Calculated properties

* OH-covered wurtzite CoO(0001) (5.7 bridging OH/nm²) as a model for the native oxide on Co, reaction Mo(cht)(CO)3 → C10H7MoO3* + H* (by C-H scission, and then H2O leaves to the gas, taking the surface's OH with it; Mo(cht)(CO)3 = tricarbonyl(cycloheptatriene)molybdenum), slab cell with a surface area of 1.40 nm²: r2SCAN+rVV10 interatomic distance across the newly formed H–O bond in the relaxed product 0.96 angstrom, interatomic distance across the newly formed C–Co bond in the relaxed product 2.00 angstrom